We ran r²SCAN+rVV10 on a C atom (in a molecule with no bond to the surface; bonded to 2 H, N and C; one of 2 alike) of intact adsorbed trimethyl(pyrrolidino)silane on Ru(0001) slab with H adatoms in threefold fcc sites at full monolayer coverage (surface coverage 0.99 nm⁻²) and found that its shortest bond length C-H is 1.09 Å, its longest bond length C-H is 1.10 Å, its bond length C-N is 1.47 Å, its bond length C-C is 1.53 Å and its height above the adsorbate-free surface's top heavy atom is 3.9 Å.
When Al on Ga's site next to Fe on Ga's site in wurtzite GaN (P63mc) (charge 0, spin 5/2, about C1 symmetry, nucleus: Ga with 4 N at 1.94 to 1.95 Å, 3.18 Å from the atom with the most spin, the lower in isotropic coupling's size of 2 such) is calculated with r²SCAN on HSE06 geometries (remark: the isotropic part lacks core polarization; in a test radical the isotropic part was over 25% off the all-electron value), the isotropic ⁶⁹Ga hyperfine coupling a is 7.12 MHz and the axial ⁶⁹Ga hyperfine coupling b (A∥ = a + 2b) is 1.05 MHz.
When MgZnO2:Ce (space group Pmc2₁) with Ce substituting 12.5% of Zn, [Ce_Zn] = 2.6×10²¹ cm⁻³ (chemically ordered alloy, periodic neutral impurities, r2SCAN lattice of the undoped host) is calculated with DFT (r2SCAN) (remark: not checked against measurements; dopant states pin the Fermi level, so the carrier count is an estimate), the change from spin-orbit coupling in the Fermi level's depth in the band (undoped host with as many electrons in rigid bands) is 0.000 eV.
We ran PBEsol on HSE06 geometries on Cr on Hf's site in HfZrO4 (Pc) (polar orthorhombic phase, Hf and Zr in alternate (001) planes, charge 0, spin 1, about C1 symmetry, nucleus: Cr with 6 O at 1.79 to 2.15 Å, part of the defect and with the most spin) (remark: transition-metal guests' couplings missed their lab check; the orbital term is left out, and may be large) and found that its isotropic ⁵³Cr hyperfine coupling a is 26.9 MHz and its axial ⁵³Cr hyperfine coupling b (A∥ = a + 2b) is -11.0 MHz.
We ran ωB97X-D3(BJ) on the transition state at which SiH4 silylates Sc(N(CH3)2)3 in the gas phase, yielding Sc(N(CH3)2)2(SiH3) + HN(CH3)2 (via the spin-singlet route) and found that its H-N distance (forming bond) is 1.43 Å and its H-N Mayer bond order (forming bond) is 0.28.
We ran binary-encounter-Bethe (BEB) theory on G0W0 levels//ωB97X-D3(BJ) on gaseous ZrF(NMe2)2 (name: bis(dimethylamido)fluorozirconium) (remark: not checked against measurements) and found that its total electron-impact ionization cross section at 50 eV is 22.4 Å², its total electron-impact ionization cross section at 70 eV is 23.7 Å², its total electron-impact ionization cross section at 100 eV is 23.2 Å², its total electron-impact ionization cross section at 200 eV is 18.5 Å², its total electron-impact ionization cross section at 500 eV is 11.0 Å² and its total electron-impact ionization cross section at 1000 eV is 6.67 Å².
When the post-reaction complex for the gas-phase ligand metathesis RhCl(CO)2 + Ga(CH3)3 → Rh(CH3)(CO)2 + Ga(CH3)2Cl (total electron spin 0) is calculated with r²SCAN-D4//ωB97X-D3(BJ) (remark: not checked against measurements), the enthalpy at 298 K relative to the separated reactants is -154.3 kJ/mol.
When a Zr–F defect pair (Zr_In–F_i) in c-indium sesquioxide (charge 0, on the In site with 6 O at 2.13 to 2.23 Å, atom: O with 1 Zr at 2.07 Å, 3 In at 2.08 to 2.61 Å and 1 F at 2.39 Å, 2.1 Å from the defect) is calculated with PBEsol ΔSCF on r²SCAN geometries (remark: such values missed their lab check), the core-level O 1s binding-energy shift (relative to the perfect crystal) is -0.38 eV.
When a single O atom inserted into amorphous Cu50Ta50 (one supercell, top saddle on the easiest periodic (endless) path, surrounded by Ta at 2.00, 2.01, 2.04, 2.13 Å, no zero-point energy) is calculated with RPBE on rescaled r²SCAN geometries (remark: not checked against measurements; for H in metallic glasses such barriers are mostly above the measured ones; a learned potential made the glass), the activation energy of permeation (per atom, from triplet O2 gas) is -1.97 eV and the activation energy of diffusion is 1.45 eV.
We ran r²SCAN+rVV10 on the band of the Si-O stretch of OH bonded to Si (4 modes per cell) at the reacting site before the step O-H* + Hf(NMe2)4 → O-Hf(NMe2)3* + HNMe2 on β-Si3N4(0001) surface terminated with 6.0 OH and 6.0 NH per nm² (cell covering 1.5 square nanometres) and found that its mean length of the stretching bonds is 1.632 Å and its Cartesian force constant between the bond's two atoms (along the bond) is 26.0 eV/Å².
We ran hybrid DFT (HSE06) on interstitial Si near the interface of HfO2/SiO2 on Si(001) (2.2 Å into the amorphous SiO2 from interface 2, the first interface of SiO2 with HfO2, bonded to 4 O at charge +2, bonded to 2 O at charge 0) (remark: one site in one model; a metastable level; includes a wider rearrangement of the stack; the defect moves or rebonds away from this site; its depth differs with its charge; this method missed its lab check; includes rebonding) and found that its mass-weighted displacement ΔQ between the charge states (+1/0) is 29.1 amu^½ Å.
When a Zn atom (bonded to 4 O at 1.90 to 2.14 Å) in non-crystalline Ga-Zn oxide of metal composition Ga:Zn = 1:1 (pristine, quenched model 7) is calculated with LAK on r²SCAN geometries (remark: such values missed their lab check; a learned potential made the glass), the quadrupole coupling C_Q of ⁶⁷Zn is -31.4 MHz.
When a freestanding NW (wire axis ∥ [2-1-10], D = 0.56 nm) of Cu2Al3 (P-3m1, No. 164) (7-atom Al4Cu3 repeat unit, axial transport at 300 K) is calculated with DFT (r2SCAN) (remark: not checked against measurements; very sensitive to the Fermi level), the ballistic conductance is 2.40 G₀, the ballistic conductance per cross-sectional area is 0.751 ×10¹⁵ S/m², the ratio to the bulk's ballistic conductance per area is 1.37 and the ratio to the bulk's conductivity (at the same constant relaxation time) is 1.21.
We ran r²SCAN+rVV10 on the band of the umbrella of CH3 bonded to N (6 modes per cell) at the reacting site after the step Ge-O-H* + Hf(NMe2)4 → Ge-O-Hf(NMe2)3* + HNMe2 (earlier: GeCl4 binds at O-H and loses Cl as HCl, then H2O replaces the grafted group's Cl with OH, releasing HCl (three times)) on (101) surface of α-cristobalite SiO2 with 4.9 Q³ silanols/nm² (cell covering 1.6 square nanometres) (remark: such values missed their lab check in r2SCAN+rVV10; the product may have lower forms) and found that its harmonic wavenumber of the band's lowest mode is 1420 cm-1 and its harmonic wavenumber of the band's highest mode is 1460 cm-1.
When N on C's site with added H near the interface of nitrided SiO2 on the polar faces of 4H-SiC (depth 6.4 Å into 4H-SiC measured from interface 1, the (0001) Si face of 4H-SiC facing nitrided SiO2) is calculated with HISS (remark: one site in one model; its depth differs with its charge; not checked against measurements), the binding energy (positive if bound) relative to a free H atom (Fermi level at the VBM of 4H-SiC) is 1.43 eV.
When an Al–F defect pair (Al_Ga–F_i) in IGZO (InGaZnO4) (P2/m, No. 10) (cation-ordered structure, total magnetic moment 1 μB for q = 0 and 0 μB for q = -1) is calculated with hybrid DFT (HSE06) (remark: the carrier changes its orbital on the way; from an extrapolated curve; such barriers missed their lab check, and real ones can be far lower), the classical capture barrier from the configuration-coordinate curves (hole capture at charge -1) is 0.00 eV.
When a Sc–F defect pair (Sc_Si–F_i) in 4H-silicon carbide (4H structure, net charge +1, Cs-symmetric geometry) is calculated with HSE06 at r²SCAN's lattice, the bond length F-C (at the defect) is 1.441 Å.
We ran LAK on r²SCAN geometries on an In atom (bonded to 5 O; to 6 O without the defect; 2.17 Å from the defect) at an O vacancy holding one H (charge -1; as H on metal; the missing O was bonded to 1 In and 3 Zn; nearest metals Zn at 1.5 Å, Zn at 1.9 Å, In at 2.2 Å, Zn at 2.7 Å and Zn at 2.9 Å) in non-crystalline In-Zn oxide of metal composition In:Zn = 1:3 (remark: such values missed their lab check, which had only other elements; a learned potential made the glass; it may ionize in a larger cell; metals trap two of the electrons, and in HSE06 such forms are almost never as stable as charge +1) and found that its quadrupole coupling C_Q of ¹¹⁵In is -259 MHz.
We ran HSE06 on r²SCAN geometries on a Zn atom (neighbours O at 1.96, 2.01, 2.11, 2.15 and 2.30 Å; nearest metal Ga at 2.86 Å; 4.2 Å from the defect) at an O vacancy holding one H (charge 0; as H on metal; the missing O was bonded to 2 Ga and 1 Zn; nearest metals Ga at 1.8 Å, Ga at 1.9 Å, Zn at 3.3 Å, Ga at 3.3 Å and Ga at 3.3 Å) in non-crystalline Ga-Zn oxide of metal composition Ga:Zn = 2:1 (remark: not checked against measurements; a learned potential made the glass; the structure isn't a minimum in HSE06; it may ionize in a larger cell; the isotropic part lacks core polarization; this form is never the stable one in HSE06) and found that its isotropic ⁶⁷Zn hyperfine coupling is 11.6 MHz, its principal ⁶⁷Zn hyperfine value (smallest in size) is 11.2 MHz, its principal ⁶⁷Zn hyperfine value (middle in size) is 11.4 MHz and its principal ⁶⁷Zn hyperfine value (largest in size) is 12.2 MHz.
We ran r²SCAN+rVV10 on GaN in the flat-layer P6_3/mmc-type hexagonal structure (planarity imposed), with Be on 8.33% and Hf on 8.33% of cation sites (zero external stress, random alloy modelled by one Ga40Be4Hf4N48 SQS) and found that its mean Bader charge of Ga is 1.69 e, its mean Bader charge of Be is 1.74 e, its mean Bader charge of Hf is 2.37 e and its mean Bader charge of N is -1.75 e.
When one adsorbed Au atom on an Zn(0001) substrate is calculated with transition-state theory on RPBE with r²SCAN+rVV10's prefactor (remark: the same calculation in r2SCAN+rVV10 missed its lab check on barriers; only a scale, as the barrier is under 3 kT), the rate per path of hopping in the easiest direction (250 °C) is 9.7e+10 s⁻¹ and the rate per path of hopping in the easiest direction (400 °C) is 1.7e+11 s⁻¹.
When gaseous BMe2(acac) (name: (acetylacetonato)dimethylborane) is calculated with binary-encounter-Bethe (BEB) theory on G0W0 levels//ωB97X-D3(BJ) (remark: not checked against measurements), the total electron-impact ionization cross section at 10 eV is 0.148 Å², the total electron-impact ionization cross section at 12 eV is 0.715 Å², the total electron-impact ionization cross section at 15 eV is 2.81 Å², the total electron-impact ionization cross section at 20 eV is 7.95 Å², the total electron-impact ionization cross section at 30 eV is 15.8 Å² and the total electron-impact ionization cross section at 50 eV is 22.4 Å².
We ran transition-state theory on rev-vdW-DF2//r²SCAN+rVV10 on the reaction O-H* + SiCl4 → O-SiCl3* + HCl (first ligand exchange) on chlorinated α-Al2O3(0001) surface: 5.1 terminal Cl per nm², 5.1 bridging OH per nm² (calculated in a cell of 1.37 square nanometers) (remark: r2SCAN+rVV10 missed its lab check on barriers) and found that its log10 of the rate of crossing the barrier in s⁻¹ (from the gas at 1 Torr, per free site, 100 °C) is -35.4, its log10 of the rate of crossing the barrier in s⁻¹ (from the gas at 1 Torr, per free site, 200 °C) is -27.8, its log10 of the rate of crossing the barrier in s⁻¹ (from the gas at 1 Torr, per free site, 300 °C) is -22.8, its log10 of the rate of crossing the barrier in s⁻¹ (from the gas at 1 Torr, per free site, 400 °C) is -19.3, its log10 of the rate constant of crossing the barrier in s⁻¹ (from the adsorbed state, 100 °C) is -26.9 and its log10 of the rate constant of crossing the barrier in s⁻¹ (from the adsorbed state, 200 °C) is -18.9.
We ran transition-state theory on RPBE on one adsorbed Cl atom on an Fe(100) substrate (remark: the same calculation in r2SCAN+rVV10 missed its lab check on barriers; only a scale, as the barrier is under 3 kT) and found that its rate per path of hopping in the easiest direction (25 °C) is 2.2e+11 s⁻¹, its rate per path of hopping in the easiest direction (100 °C) is 3.5e+11 s⁻¹, its rate per path of hopping in the easiest direction (250 °C) is 6e+11 s⁻¹ and its rate per path of hopping in the easiest direction (400 °C) is 8.1e+11 s⁻¹.